Computed values

the sublimation MoSF4(s) → MoSF4(g) (chain structure, space group Pca21, 24 formula units per primitive cell) was studied in r2SCAN-D4//rev-vdW-DF2 (remark: the same calculation in rev-vdW-DF2 missed its lab check on differences between like compounds; the volume may be wrong, to judge by measurements), where its sublimation energy excluding zero-point and thermal contributions equals 71.8 kJ/mol, its sublimation enthalpy at 298 K, estimated as the static lattice energy magnitude minus 2RT equals 66.8 kJ/mol and its dispersion component (D4) of the static energy of sublimation equals 24.2 kJ/mol.
Within r2SCAN-D4//rev-vdW-DF2, solid Mn(C13H19)(CO)2 (C13H19 has SMILES C=CCCc1c(C)c(C)c(C)[c-]1C) (hypothetical molecular crystal isostructural with its rhenium counterpart, space group P21/c, 4 formula units per primitive cell) (remark: the same calculation in rev-vdW-DF2 missed its lab check on differences between like compounds) is found to have a sublimation energy excluding zero-point and thermal contributions of 98.5 kJ/mol, a sublimation enthalpy at 298 K, estimated as the static lattice energy magnitude minus 2RT of 93.5 kJ/mol and a dispersion component (D4) of the static energy of sublimation of 63.1 kJ/mol.
solid Al(hfac)(Me)2 (ordered model of a disordered molecular solid, space group I41/a, 8 formula units in the primitive cell, assumed isostructural with the indium analog) was studied in rev-vdW-DF2 (remark: this method missed its lab check on differences between like compounds; this functional's sublimation energies depend on the pseudopotentials), where its sublimation energy excluding zero-point and thermal contributions equals 64.8 kJ/mol, its sublimation enthalpy at 298 K, estimated as the static lattice energy magnitude minus 2RT equals 59.8 kJ/mol, its energy cost of breaking up the lattice into free molecules without geometry relaxation equals 68.3 kJ/mol and its negative of the intramolecular strain energy in the crystal equals -3.6 kJ/mol.
solid Cr(C8H11N)(CO)3 (C8H11N has SMILES CN(C)c1ccccc1) (molecular solid, P-1, 4 f.u. per primitive cell) was studied in rev-vdW-DF2 (remark: this method missed its lab check on differences between like compounds; this functional's sublimation energies depend on the pseudopotentials), where its sublimation energy excluding zero-point and thermal contributions equals 122.4 kJ/mol, its ΔH_sub(298 K) equals 116.2 kJ/mol, its energy cost of breaking up the lattice into free molecules without geometry relaxation equals 127.5 kJ/mol and its negative of the intramolecular strain energy in the crystal equals -5.0 kJ/mol.
the sublimation Ga2(CH2SiMe3)4(dmae)2(s) → Ga2(CH2SiMe3)4(dmae)2(g) (CH2SiMe3 has SMILES C[Si](C)(C)[CH2-]) (hypothetical molecular crystal isostructural with its indium counterpart, space group C2/c, 2 formula units per primitive cell) was studied in rev-vdW-DF2 (remark: this method missed its lab check on differences between like compounds; this functional's sublimation energies depend on the pseudopotentials), where its sublimation energy excluding zero-point and thermal contributions equals 170.5 kJ/mol, its sublimation enthalpy at 298 K, estimated as the static lattice energy magnitude minus 2RT equals 165.5 kJ/mol, its energy cost of breaking up the lattice into free molecules without geometry relaxation equals 178.5 kJ/mol and its negative of the intramolecular strain energy in the crystal equals -8.0 kJ/mol.
solid Mn2(C8H6)(CO)6 (C8H6 has SMILES C1=CC2=CC=CC2=C1) (molecular crystal in the P-1 structure, primitive cell of 1 formula unit) was studied in r2SCAN+rVV10//rev-vdW-DF2 (remark: the same calculation in rev-vdW-DF2 missed its lab check on differences between like compounds), where its sublimation energy excluding zero-point and thermal contributions equals 135.5 kJ/mol and its ΔH_sub(298 K) equals 129.6 kJ/mol.
Within r2SCAN-D4//rev-vdW-DF2, the sublimation Er2(OtBu)2(C5H5)4(s) → Er2(OtBu)2(C5H5)4(g) (molecular solid, P21/c, 2 f.u. per primitive cell) (remark: the same calculation in rev-vdW-DF2 missed its lab check on differences between like compounds) is found to have a sublimation energy excluding zero-point and thermal contributions of 149.6 kJ/mol, a ΔH_sub(298 K) of 145.5 kJ/mol and a dispersion component (D4) of the static energy of sublimation of 98.5 kJ/mol.
Within PBE0-D4//rev-vdW-DF2, solid Cr(C11H12O)(CO)3 (C11H12O has SMILES C=C(C)C1Cc2ccccc2O1) (molecular solid, space group P43212, 8 formula units in the primitive cell) (remark: the same calculation in rev-vdW-DF2 missed its lab check on differences between like compounds) is found to have a sublimation energy excluding zero-point and thermal contributions of 114.3 kJ/mol, a sublimation enthalpy at 298 K, estimated as the static lattice energy magnitude minus 2RT of 109.3 kJ/mol and a dispersion component (D4) of the static energy of sublimation of 108.5 kJ/mol.
Within PBE0-D4//rev-vdW-DF2, solid Ir(C9H15O2)3 (C9H15O2 has SMILES CCCCC(C(C)=O)=C(C)[O-]) (hypothetical molecular crystal isostructural with its cobalt counterpart, space group P-1, 2 formula units per primitive cell) (remark: the same calculation in rev-vdW-DF2 missed its lab check on differences between like compounds) is found to have a sublimation energy excluding zero-point and thermal contributions of 169.9 kJ/mol, a sublimation enthalpy at 298 K, estimated as the static lattice energy magnitude minus 2RT of 164.9 kJ/mol and a dispersion component (D4) of the static energy of sublimation of 210.6 kJ/mol.
Within r2SCAN-D4//rev-vdW-DF2, solid CuTi2(OiPr)9Cl (molecular solid, P-1, 2 f.u. per primitive cell) (remark: the same calculation in rev-vdW-DF2 missed its lab check on differences between like compounds) is found to have a sublimation energy excluding zero-point and thermal contributions of 146.9 kJ/mol, a sublimation enthalpy at 298 K, estimated as the static lattice energy magnitude minus 2RT of 142.0 kJ/mol and a dispersion component (D4) of the static energy of sublimation of 104.7 kJ/mol.
Within PBE0-D4//rev-vdW-DF2, the sublimation 1/2 Al2(C5H10N)2(Me)4(s) → AlC7H16N(g) (C5H10N has SMILES [NH-]C1CCCC1) (molecular solid, space group P41212, 4 formula units in the primitive cell) (remark: the same calculation in rev-vdW-DF2 missed its lab check on differences between like compounds) is found to have a sublimation energy excluding zero-point and thermal contributions of 181.5 kJ/mol and a ΔH_sub(298 K) of 175.3 kJ/mol.
Within PBE0-D4//rev-vdW-DF2, solid Cr(C7H8)(C7H5N) (C7H8 has SMILES Cc1ccccc1, C7H5N has SMILES N#Cc1ccccc1) (8-formula-unit primitive cell of the Pbca molecular solid) (remark: the same calculation in rev-vdW-DF2 missed its lab check on differences between like compounds) is found to have a sublimation energy excluding zero-point and thermal contributions of 100.9 kJ/mol, a ΔH_sub(298 K) of 95.3 kJ/mol and a dispersion component (D4) of the static energy of sublimation of 101.7 kJ/mol.
Within r2SCAN-D4//rev-vdW-DF2, solid Sr(C11H14F6NO3)2 (C11H14F6NO3 has SMILES CCOCCOCCN=C(C=C([O-])C(F)(F)F)C(F)(F)F) (molecular crystal, s.g. P21, 4 f.u. per primitive cell, hypothetical, barium-analogue packing) (remark: the same calculation in rev-vdW-DF2 missed its lab check on differences between like compounds) is found to have a sublimation energy excluding zero-point and thermal contributions of 153.9 kJ/mol, a sublimation enthalpy at 298 K, estimated as the static lattice energy magnitude minus 2RT of 148.9 kJ/mol and a dispersion component (D4) of the static energy of sublimation of 96.9 kJ/mol.
solid Lu(C13H28N3)3 (C13H28N3 has SMILES CC(C)N=C([N-]C(C)C)N(C(C)C)C(C)C) (hypothetical molecular crystal isostructural with its cerium counterpart, space group P21/c, 4 formula units per primitive cell) was studied in r2SCAN+rVV10//rev-vdW-DF2 (remark: the same calculation in rev-vdW-DF2 missed its lab check on differences between like compounds), where its sublimation energy excluding zero-point and thermal contributions equals 186.8 kJ/mol and its sublimation enthalpy at 298 K, estimated as the static lattice energy magnitude minus 2RT equals 181.8 kJ/mol.
solid Y(C9H15O2)3(bipy) (C9H15O2 has SMILES CC(C)C(=O)C=C([O-])C(C)C) (hypothetical molecular crystal isostructural with its erbium counterpart, space group P-1, 4 formula units per primitive cell) was studied in rev-vdW-DF2 (remark: this method missed its lab check on differences between like compounds; this functional's sublimation energies depend on the pseudopotentials), where its sublimation energy excluding zero-point and thermal contributions equals 191.6 kJ/mol, its sublimation enthalpy at 298 K, estimated as the static lattice energy magnitude minus 2RT equals 186.6 kJ/mol, its energy cost of breaking up the lattice into free molecules without geometry relaxation equals 213.9 kJ/mol and its negative of the intramolecular strain energy in the crystal equals -22.4 kJ/mol.
Within r2SCAN-D4//rev-vdW-DF2, the sublimation 1/2 Cd2(C7H14NS2)4(s) → CdC14H28N2S4(g) (C7H14NS2 has SMILES CC(C)N(C(=S)[S-])C(C)C) (molecular solid, P21/c, 2 f.u. per primitive cell) (remark: the same calculation in rev-vdW-DF2 missed its lab check on differences between like compounds) is found to have a sublimation energy excluding zero-point and thermal contributions of 167.9 kJ/mol and a ΔH_sub(298 K) of 164.6 kJ/mol.
solid Fe(phen)2(CNS)2 (molecular crystal, space group Pbcn, 4 formula units per primitive cell) was studied in r2SCAN+rVV10//rev-vdW-DF2 (remark: the same calculation in rev-vdW-DF2 missed its lab check on differences between like compounds), where its sublimation energy excluding zero-point and thermal contributions equals 278.3 kJ/mol and its sublimation enthalpy at 298 K, estimated as the static lattice energy magnitude minus 2RT equals 273.3 kJ/mol.
Within r2SCAN-D4//rev-vdW-DF2, solid Zr(C11H23N2)(C5Me5)Cl2 (C11H23N2 has SMILES CCN=C([N-]C(C)(C)C)C(C)(C)C) (ordered representation of a disordered molecular crystal, in space group P21/c, primitive cell containing 8 formula units) (remark: the same calculation in rev-vdW-DF2 missed its lab check on differences between like compounds) is found to have a sublimation energy excluding zero-point and thermal contributions of 126.5 kJ/mol, a sublimation enthalpy at 298 K, estimated as the static lattice energy magnitude minus 2RT of 121.6 kJ/mol and a dispersion component (D4) of the static energy of sublimation of 84.2 kJ/mol.
solid Er(C11H20N2)(C11H19N2)3 (C11H20N2 has SMILES CC(C)(C)c1cc(C(C)(C)C)[nH]n1, C11H19N2 has SMILES CC(C)(C)c1cc(C(C)(C)C)[n-]n1) (molecular solid, P21/c, 4 f.u. per primitive cell) was studied in r2SCAN+rVV10//rev-vdW-DF2 (remark: the same calculation in rev-vdW-DF2 missed its lab check on differences between like compounds), where its sublimation energy excluding zero-point and thermal contributions equals 199.2 kJ/mol and its sublimation enthalpy at 298 K, estimated as the static lattice energy magnitude minus 2RT equals 194.3 kJ/mol.
Within r2SCAN+rVV10//rev-vdW-DF2, solid Pb(C12H28NP2Se2)2 (C12H28NP2Se2 has SMILES CC(C)P(=[Se])(N=P([Se-])(C(C)C)C(C)C)C(C)C) (molecular solid, C2/c, 4 f.u. per primitive cell) (remark: the same calculation in rev-vdW-DF2 missed its lab check on differences between like compounds) is found to have a sublimation energy excluding zero-point and thermal contributions of 230.6 kJ/mol and a sublimation enthalpy at 298 K, estimated as the static lattice energy magnitude minus 2RT of 225.6 kJ/mol.
Within rev-vdW-DF2, solid Fe(C5H4I)(C5H5) (C5H4I has SMILES Ic1cc[cH-]c1) (molecular crystal, space group Pc, 4 formula units per primitive cell) (remark: this method missed its lab check on differences between like compounds; this functional's sublimation energies depend on the pseudopotentials) is found to have a sublimation energy excluding zero-point and thermal contributions of 93.4 kJ/mol, a ΔH_sub(298 K) of 88.7 kJ/mol, an energy cost of breaking up the lattice into free molecules without geometry relaxation of 94.2 kJ/mol and a negative of the intramolecular strain energy in the crystal of -0.8 kJ/mol.
Within r2SCAN+rVV10//rev-vdW-DF2, the sublimation Tl4(OtBu)4(s) → Tl4(OtBu)4(g) (molecular crystal, space group P-43n, 8 formula units per primitive cell) (remark: the same calculation in rev-vdW-DF2 missed its lab check on differences between like compounds) is found to have a sublimation energy excluding zero-point and thermal contributions of 121.3 kJ/mol and a sublimation enthalpy at 298 K, estimated as the static lattice energy magnitude minus 2RT of 116.3 kJ/mol.
Within r2SCAN+rVV10//rev-vdW-DF2, solid Ga(iPr-guan)2Cl (hypothetical molecular crystal isostructural with its aluminum counterpart, space group P21/c, 4 formula units per primitive cell) (remark: the same calculation in rev-vdW-DF2 missed its lab check on differences between like compounds) is found to have a sublimation energy excluding zero-point and thermal contributions of 149.9 kJ/mol and a sublimation enthalpy at 298 K, estimated as the static lattice energy magnitude minus 2RT of 144.9 kJ/mol.
Within PBE0-D4//rev-vdW-DF2, the sublimation Ga2(C12H27O4Si)2(Me)4(s) → Ga2(C12H27O4Si)2(Me)4(g) (C12H27O4Si has SMILES CC(C)(C)O[Si]([O-])(OC(C)(C)C)OC(C)(C)C) (molecular crystal, space group Pnn2, 2 formula units per primitive cell, hypothetical packing copied from the Al analogue) (remark: the same calculation in rev-vdW-DF2 missed its lab check on differences between like compounds) is found to have a sublimation energy excluding zero-point and thermal contributions of 134.1 kJ/mol, a sublimation enthalpy at 298 K, estimated as the static lattice energy magnitude minus 2RT of 129.2 kJ/mol and a dispersion component (D4) of the static energy of sublimation of 162.2 kJ/mol.
solid Gd(C10H10F7O2)3(bipy) (C10H10F7O2 has SMILES CC(C)(C)C(=O)C=C([O-])C(F)(F)C(F)(F)C(F)(F)F) (hypothetical molecular crystal isostructural with its dysprosium counterpart, space group P21/c, 4 formula units per primitive cell) was studied in PBE0-D4//rev-vdW-DF2 (remark: the same calculation in rev-vdW-DF2 missed its lab check on differences between like compounds), where its sublimation energy excluding zero-point and thermal contributions equals 160.2 kJ/mol, its sublimation enthalpy at 298 K, estimated as the static lattice energy magnitude minus 2RT equals 155.3 kJ/mol and its dispersion component (D4) of the static energy of sublimation equals 178.5 kJ/mol.
solid Fe(C8H10O4)(CO)3 (C8H10O4 has SMILES C=C(C(=C)C(=O)OC)C(=O)OC) (molecular solid, P21/c, 4 f.u. per primitive cell) was studied in PBE0-D4//rev-vdW-DF2 (remark: the same calculation in rev-vdW-DF2 missed its lab check on differences between like compounds), where its sublimation energy excluding zero-point and thermal contributions equals 101.3 kJ/mol, its ΔH_sub(298 K) equals 95.2 kJ/mol and its dispersion component (D4) of the static energy of sublimation equals 94.6 kJ/mol.
solid C10H24B2N4 (SMILES CN(C)B(C#CB(N(C)C)N(C)C)N(C)C) (molecular solid, P-1, 4 f.u. per primitive cell) was studied in r2SCAN+rVV10//rev-vdW-DF2 (remark: the same calculation in rev-vdW-DF2 missed its lab check on differences between like compounds), where its sublimation energy excluding zero-point and thermal contributions equals 131.2 kJ/mol and its sublimation enthalpy at 298 K, estimated as the static lattice energy magnitude minus 2RT equals 126.3 kJ/mol.
Within r2SCAN+rVV10//rev-vdW-DF2, the sublimation 1/2 Ba2(C9H19N4)4(s) → BaC18H38N8(g) (C9H19N4 has SMILES CC(=CC(C)=NN(C)C)[N-]N(C)C) (molecular crystal in the P-1 structure, primitive cell of 1 formula unit) (remark: the same calculation in rev-vdW-DF2 missed its lab check on differences between like compounds) is found to have a sublimation energy excluding zero-point and thermal contributions of 207.1 kJ/mol and a ΔH_sub(298 K) of 200.5 kJ/mol.
Within PBE0-D4//rev-vdW-DF2, the sublimation 2 BiF5(s) → Bi2F10(g) (chain structure, space group I4/m, 1 formula unit per primitive cell) (remark: the same calculation in rev-vdW-DF2 missed its lab check on differences between like compounds; the crystal's bond lengths may be wrong, to judge by measurements) is found to have a sublimation energy excluding zero-point and thermal contributions of 111.4 kJ/mol and a ΔH_sub(298 K) of 106.8 kJ/mol.
Within PBE0-D4//rev-vdW-DF2, the molecular solid Re(C7H15O2)O3 (C7H15O2 SMILES: COC(C)(C)C(C)(C)[O-]) (8-formula-unit primitive cell of the Pbca molecular solid) (remark: the same calculation in rev-vdW-DF2 missed its lab check on differences between like compounds) is found to have a sublimation energy excluding zero-point and thermal contributions of 106.3 kJ/mol, a sublimation enthalpy at 298 K, estimated as the static lattice energy magnitude minus 2RT of 101.3 kJ/mol and a dispersion component (D4) of the static energy of sublimation of 89.5 kJ/mol.
Within r2SCAN-D4//rev-vdW-DF2, solid Y(C14H26NO2)3 (C14H26NO2 has SMILES COCCN=C(C=C([O-])C(C)(C)C)C(C)(C)C) (molecular crystal, space group P21/c, 4 formula units per primitive cell, hypothetical packing copied from the Er analogue) (remark: the same calculation in rev-vdW-DF2 missed its lab check on differences between like compounds) is found to have a sublimation energy excluding zero-point and thermal contributions of 160.0 kJ/mol, a sublimation enthalpy at 298 K, estimated as the static lattice energy magnitude minus 2RT of 155.1 kJ/mol and a dispersion component (D4) of the static energy of sublimation of 125.1 kJ/mol.
Within r2SCAN-D4//rev-vdW-DF2, the sublimation 1/2 In2(C5H9O2)2(C4H9)4(s) → InC13H27O2(g) (C5H9O2 has SMILES [O-]CC1CCCO1, C4H9 has SMILES [CH2-]C(C)C) (molecular crystal, SG P-1, 1 f.u./primitive cell, hypothetical structure modeled on the Al analog) (remark: the same calculation in rev-vdW-DF2 missed its lab check on differences between like compounds) is found to have a sublimation energy excluding zero-point and thermal contributions of 159.7 kJ/mol and a ΔH_sub(298 K) of 155.1 kJ/mol.